{"compound": "orthorhombic ordered RbI0.25Cl1.75", "space_group": "Amm2", "method": "DFT-HSE06", "remark": "doubtful: the cell and its end members may not have kept one structure", "energy relative to the composition-weighted average of RbCl2 and RbI2 in their I4/mmm forms [meV atom⁻¹]": 52.05}